PBEsol predicts that Mg2CdS2Te (Cmc21) has a volume of 26.1 Å³/atom.

rVV10 gives C4H9NO4Se (Pc) (at 1 GPa) a volume of 9.3 Å³/atom.

AM05 predicts that Pb4Ge3Sn (Cmm2) has a density of states within about 0.2 eV of the Fermi level of 0.250 states/eV per atom.

optB88-vdW gives Hf8NiPd (P4/mmm) a density of states within about 0.2 eV of the Fermi level of 1.042 states/eV per atom.

r2SCAN predicts that Au2Pb (Fd-3m) (-1.5% biaxial strain in the (001) plane) has a lowest optical phonon at the zone centre (negative if imaginary) of -27.02 cm⁻¹.

vdW-DF-cx predicts that VRuPd2 (P4/mmm) (remark: doubtful: it includes the strain energy of another functional's geometry) has a formation energy of -0.14 eV/atom.

r2SCAN gives AuCuO2 (R-3m) (remark: doubtful: the cell is unstable against strain in DFT) an elastic constant C11 of -1014 GPa, an elastic constant C12 of 1283 GPa, an elastic constant C13 of 111.8 GPa, an elastic constant C33 of 236.8 GPa and an elastic constant C44 of -49.24 GPa.

PET-OMat-S (machine-learned potential) gives TiMoAl6 (C2/m) a formation energy of -0.36 eV/atom.